First-principles data

| Compound | Symmetry | System | Theory | Result | experiment |
|---|---|---|---|---|---|
| La<sub>2</sub>YScO<sub>6</sub> | R3, #146 | Ti dopant on a La site (site 2 of 2), sublattice concentration 1/6 | r2SCAN | lattice constant a 5.838 Å; lattice constant c 14.63 Å; mean distance from the doped site to its 6 nearest neighbours 2.125 Å; change in volume per atom -4.982 % | - |
| Mg3La4Y | P4/mmm | - | r2SCAN | lattice constant a 3.959 Å; lattice constant c 16.66 Å; density 4.562 g/cm³; mean distance to the nearest neighbour 3.455 Å; shortest distance between two atoms 3.416 Å | - |
| Ta<sub>2</sub>NbN<sub>3</sub> | Amm2, #38 | - | r2SCAN | lattice constant a 2.885 Å; lattice constant b 2.945 Å; lattice constant c 15.30 Å | - |
| tetragonal LiYF<sub>4</sub> | - | - | HSE06 | lattice constant a 5.176 Å; lattice constant c 10.74 Å; density 3.965 g/cm³; mean distance to the nearest neighbour 1.957 Å; shortest distance between two atoms 1.900 Å | a = 5.18, c = 10.74 Å (tetragonal, single crystal), density 3.99 g/cm³ (scheelite) |